Computed values

When the (100) facet of orthorhombic Hg₄MgSeTe₄ [Imm2] (film thickness 9.1 Å) is calculated with HSE, the theoretical band gap is 1.5 eV.